Q: What does r2SCAN+rVV10 give for WTe2 in R3m (at 300 K)?
A: The phonon thermal conductivity (κph) is 19 W/(m·K), the monoisotopic lattice thermal conductivity is 19 W/(m·K), the κL at 100 nm grain size is 8.3 W/(m·K), the lattice component of thermal diffusivity is 12 mm²/s, the CV is 1.53 MJ/(m³ K) and the anharmonic phonon linewidth as a percentage of phonon frequency (weighted by heat capacity) is 0.36.